Computed values

We ran r2SCAN on Ca6Pt2N (space group No. 12) and found that its shear modulus is 21 GPa and its Young's modulus (Y) is 55 GPa.
We ran HSE06 on Sr2VCl6 (space group No. 14) and found that its calculated band-gap energy is 4.41 eV.
We ran QSGW with the vertex on chalcopyrite ZnSnP2 (space group I-42d) and found that its vertex-corrected QSGW band gap is 1.79 eV and its smallest direct gap in vertex-corrected quasiparticle self-consistent GW is 1.79 eV. When it is measured, the band gap is 1.62 eV and the band gap is 1.66 eV.
When NiAs-type CrSb (space group P63/mmc) is calculated with r2SCAN, the largest local moment is 3.24 μ_B, the μ0M is 0.00 T, the absolute DOS spin polarization at EF is 0.00 % and the E(lowest non-FM order) − E(FM) is -80 meV per magnetic atom. Experimentally, CrSb (P63/mmc) has an ordered moment of 2.7 μB (for Cr, 298 K, neutron diffraction).
When CaTi3N4 (space group I4/mmm) is calculated with r2SCAN, the ΔEf is -1.61 eV/atom.
When Nb6FeRh(2 1 0) (space group No. 200) is calculated with r²SCAN+rVV10, the WF is 4.16 eV.
We ran r2SCAN on CaMn4O8 (space group P21/c) and found that its ΔEf is -2.30 eV/atom.
When Ca3LaPd4 (space group No. 38) is calculated with r2SCAN, the ΔEf is -0.75 eV/atom.
We ran r2SCAN on CaIrP (space group No. 109) and found that its V/N is 19.1 Å³ per atom.
When ordered CdTe0.25Se0.75 (space group No. 121) is calculated with G0W0 with spin-orbit coupling, the calculated band-gap energy is 1.50 eV.
We ran G0W0 from r²SCAN on Ca3PbS4 (space group Pmmm) and found that its calculated Eg^QP (G₀W₀) is 3.17 eV.
When LaSbO4 (space group No. 14) is calculated with r²SCAN+rVV10, the K0 is 91 GPa.